| Compound | System | Theory | Remark | Result |
|---|---|---|---|---|
| TiN (100), bare | reaction RuO4 → RuO3* + O* at a full inhibitor layer of pivalic acid (bound by tBuCOOH → C5H9O2* + ½ H2; 3.9 per nm²), 1.78 nm² supercell, gas pressure 10 Pa | transition-state theory on rev-vdW-DF2//r2SCAN+rVV10 | not checked against measurements; each molecule is taken to wait as the bound ion; from a constrained structure, not a true saddle; its electronic state is in doubt; the adsorbed precursor is ionized, so this holds only at about one per cell; the reference layer relaxed to a lower form; the top may be a constrained point on the way into the layer; with estimated vibrations | log10 of net reaction events per site per second at 150 °C, disregarding competing reactions -9.2; log10 of net reaction events per site per second at 250 °C, disregarding competing reactions -7.3; log10 of net reaction events per site per second at 350 °C, disregarding competing reactions -6.0 |
| methylated amorphous SiO2 with 2.8 Si-CH3/nm² and 1.4 OH/nm² (model of SiOCH) | reaction O-H* + SiH4 → O-SiH3* + H2, 1.45 nm² supercell, gas pressure 10 Pa | transition-state theory on ωB97M-V//r2SCAN+rVV10 | r2SCAN+rVV10 missed its lab check on sticking probabilities; one patch of a glass that a learned potential made; the slab may have a lower form | log10 of net reaction events per site per second at 150 °C, disregarding competing reactions -15.1; log10 of net reaction events per site per second at 250 °C, disregarding competing reactions -11.9; log10 of net reaction events per site per second at 350 °C, disregarding competing reactions -9.6; log10 of net reaction events per site per second at 450 °C, disregarding competing reactions -8.0 |
| clean ruthenium (0001) surface | reaction Ru(EtCp)2 → C14H17Ru* + H* (by C-H scission; Ru(EtCp)2 = bis(ethylcyclopentadienyl)ruthenium) at a full inhibitor layer of diethyl disulfide (bound by Et2S2 → 2 C2H5S*; 2.5 per nm²), less one molecule per cell,, 1.57 nm² supercell, gas pressure 10 Pa | transition-state theory on optB88-vdW//r2SCAN+rVV10 | not checked against measurements; assumes that the H is carried off; with estimated vibrations | log10 of net reaction events per site per second at 150 °C, disregarding competing reactions 4.2; log10 of net reaction events per site per second at 250 °C, disregarding competing reactions 4.1; log10 of net reaction events per site per second at 350 °C, disregarding competing reactions 4.1 |
| amorphous Si3N4 with 4.3×10¹⁴ cm⁻² NH2 and 4.3×10¹⁴ cm⁻² NH | reaction Ru(tmm)(CO)3 → Ru(tmm)(CO)2* + CO (Ru(tmm)(CO)3 = tricarbonyl(trimethylenemethane)ruthenium) at a full inhibitor layer of benzotriazole (bound by benzotriazole + NH2* → C6H4N3* + NH3; 3.4 per nm²), less one molecule per cell,, 1.16 nm² supercell, gas pressure 10 Pa | transition-state theory on r2SCAN+rVV10 | not checked against measurements; an unconfirmed saddle; its edge-sharing tetrahedra may be unusually reactive; one patch of a glass that a learned potential made; the slab has a lower form; with estimated vibrations | log10 of net reaction events per site per second at 150 °C, disregarding competing reactions -15.0; log10 of net reaction events per site per second at 250 °C, disregarding competing reactions -12.2; log10 of net reaction events per site per second at 350 °C, disregarding competing reactions -10.2 |
| amorphous Al2O3 with 7.2 OH per nm² | reaction BCl3 → BCl2* + Cl*, 1.11 nm² cell, gas at 10 Pa | transition-state theory on r2SCAN+rVV10 | this method missed its lab check on sticking probabilities; includes a surface proton's move; one patch of a glass that a learned potential made; other bonds change too; the product can fall back, so it assumes a further step that takes 1 s; the slab has a lower form | log10 of net reaction events per site per second at 150 °C, disregarding competing reactions -3.4; log10 of net reaction events per site per second at 250 °C, disregarding competing reactions -2.7; log10 of net reaction events per site per second at 350 °C, disregarding competing reactions -2.3; log10 of net reaction events per site per second at 450 °C, disregarding competing reactions -2.9 |
| clean tungsten (110) surface | reaction Hf(NMe2)4 → C8H23HfN4* + H* (by C-H scission; Hf(NMe2)4 = tetrakis(dimethylamido)hafnium) at a full inhibitor layer of hexanethiol (bound by HexSH → C6H13S* + ½ H2; 6.1 per nm²), less one molecule per cell,, 1.48 nm² supercell, gas pressure 10 Pa | transition-state theory on optB88-vdW//r2SCAN+rVV10 | not checked against measurements; from a constrained structure, not a true saddle; the final products' energy is unknown; the inhibitors move aside, over an unknown barrier; the reference layer relaxed to a lower form; with estimated vibrations | log10 of net reaction events per site per second at 150 °C, disregarding competing reactions -68.7; log10 of net reaction events per site per second at 250 °C, disregarding competing reactions -56.9; log10 of net reaction events per site per second at 350 °C, disregarding competing reactions -48.8 |
| clean copper (111) surface | reaction C2H5S* → C2H5* + S* at a full inhibitor layer of ethanethiol (bound by EtSH → C2H5S* + ½ H2; 6.1 per nm²), supercell area of 1.48 nm² | transition-state theory on rev-vdW-DF2//r2SCAN+rVV10 | r2SCAN+rVV10 missed its lab check on layers' densities and losses; a higher saddle may lie on the way; a surface atom is also pulled from its site; the product can fall back, so it assumes a further step that takes 1 s; the products may lie far above their lowest places | log10 of net reaction events per site per second at 150 °C, disregarding competing reactions -6.9; log10 of net reaction events per site per second at 250 °C, disregarding competing reactions -5.6; log10 of net reaction events per site per second at 350 °C, disregarding competing reactions -4.7; log10 of net reaction events per site per second at 450 °C, disregarding competing reactions -4.0 |
| clean molybdenum (110) surface | reaction SiMe3(NHSiMe3) → SiMe3* + NHSiMe3* (SiMe3(NHSiMe3) = hexamethyldisilazane), 1.12 nm² supercell, gas pressure 10 Pa | transition-state theory on optB88-vdW//r2SCAN+rVV10 | r2SCAN+rVV10 missed its lab check on sticking probabilities; crowded by its periodic images; from a constrained structure, not a true saddle; the product can fall back, so it assumes a further step that takes 1 s; with estimated vibrations | log10 of net reaction events per site per second at 150 °C, disregarding competing reactions 4.3; log10 of net reaction events per site per second at 250 °C, disregarding competing reactions 4.2; log10 of net reaction events per site per second at 350 °C, disregarding competing reactions 2.3; log10 of net reaction events per site per second at 450 °C, disregarding competing reactions 0.0 |